Simulation summary

Formula  Symmetry  Theory  Result
tetragonal Pd3RhTi4  P4/mmm, no. 123  r2SCAN meta-GGA  number of electrons in occupied 3d states per Ti atom 2.8; EF-referenced center of mass of the occupied Ti 3d partial DOS -1.95 eV; number of electrons in occupied 4d states per Rh atom 8.3; EF-referenced center of mass of the occupied Rh 4d partial DOS -3.35 eV; number of electrons in occupied 4d states per Pd atom 9.2; EF-referenced center of mass of the occupied Pd 4d partial DOS -3.86 eV
tetragonal Al3Pt12W  P4/mmm, no. 123  r2SCAN meta-GGA  number of electrons in occupied 5d states per W atom 4.7; EF-referenced center of mass of the occupied W 5d partial DOS -4.23 eV; number of electrons in occupied 5d states per Pt atom 8.9; EF-referenced center of mass of the occupied Pt 5d partial DOS -3.87 eV; number of electrons in occupied 3p states per Al atom 2.1; EF-referenced center of mass of the occupied Al 3p partial DOS -5.11 eV
Ag2O(SO4)  C2/m  r2SCAN meta-GGA  number of electrons in occupied 4d states per Ag atom 9.5; Ag 4d-band center vs. VBM (occupied states) -3.13 eV; number of electrons in occupied 3p states per S atom 1.2; S 3p-band center vs. VBM (occupied states) -7.31 eV; number of electrons in occupied 2p states per O atom 4.9; O 2p-band center vs. VBM (occupied states) -4.08 eV
monoclinic Al4Tc  Cm, no. 8  r2SCAN meta-GGA  number of electrons in occupied 4d states per Tc atom 6.5; EF-referenced center of mass of the occupied Tc 4d partial DOS -2.70 eV; number of electrons in occupied 3p states per Al atom 2.1; EF-referenced center of mass of the occupied Al 3p partial DOS -4.43 eV
triclinic C11H10N2O3  P-1, no. 2  r2SCAN+rVV10  number of electrons in occupied 2p states per N atom 2.6; N 2p-band center vs. VBM (occupied states) -5.09 eV
orthorhombic F3Na2O4SSb  Cmce, no. 64  r2SCAN meta-GGA  number of electrons in occupied 5s states per Sb atom 1.7; Sb 5s-band center vs. VBM (occupied states) -5.38 eV; number of electrons in occupied 5p states per Sb atom 1.2; Sb 5p-band center vs. VBM (occupied states) -3.96 eV; number of electrons in occupied 3p states per S atom 1.2; S 3p-band center vs. VBM (occupied states) -6.13 eV
orthorhombic As2CsGa2O7Rb  Imm2, no. 44  r2SCAN meta-GGA  number of electrons in occupied 4p states per Ga atom 0.8; Ga 4p-band center vs. VBM (occupied states) -3.76 eV; number of electrons in occupied 4s states per As atom 1.3; As 4s-band center vs. VBM (occupied states) -6.88 eV; number of electrons in occupied 4p states per As atom 1.8; As 4p-band center vs. VBM (occupied states) -3.55 eV
tetragonal AgSbSe2  I41/amd, no. 141  r2SCAN meta-GGA  number of electrons in occupied 4d states per Ag atom 9.9; EF-referenced center of mass of the occupied Ag 4d partial DOS -3.76 eV; number of electrons in occupied 5s states per Sb atom 1.9; EF-referenced center of mass of the occupied Sb 5s partial DOS -9.03 eV; number of electrons in occupied 5p states per Sb atom 2.5; number of electrons in occupied 4p states per Se atom 4.6
monoclinic C5H6S4  C2/c, no. 15  r2SCAN+rVV10  number of electrons in occupied 2p states per C atom 3.2; number of electrons in occupied 1s states per H atom 0.7; H 1s-band center vs. VBM (occupied states) -5.63 eV; number of electrons in occupied 3p states per S atom 4.1; S 3p-band center vs. VBM (occupied states) -3.17 eV
monoclinic K4Np3O12Y  C2/m, no. 12  r2SCAN+U  number of electrons in occupied 3p states per K atom 6.0; K 3p-band center vs. VBM (occupied states) -12.74 eV; number of electrons in occupied 4d states per Y atom 1.1; Y 4d-band center vs. VBM (occupied states) -3.42 eV; number of electrons in occupied 6d states per Np atom 1.6; Np 6d-band center vs. VBM (occupied states) -3.88 eV
orthorhombic InScTe3Zn  Pnma, no. 62  r2SCAN+rVV10  number of electrons in occupied 5p states per In atom 1.1; number of electrons in occupied 5s states per Te atom 1.8; Te 5s-band center vs. VBM (occupied states) -11.34 eV; number of electrons in occupied 5p states per Te atom 4.7; Te 5p-band center vs. VBM (occupied states) -2.75 eV
monoclinic Hf4MoZr  C2/m, no. 12  r2SCAN meta-GGA  number of electrons in occupied 5d states per Hf atom 3.0; EF-referenced center of mass of the occupied Hf 5d partial DOS -1.57 eV; number of electrons in occupied 4d states per Zr atom 3.1; EF-referenced center of mass of the occupied Zr 4d partial DOS -1.35 eV; number of electrons in occupied 4d states per Mo atom 5.5; EF-referenced center of mass of the occupied Mo 4d partial DOS -1.60 eV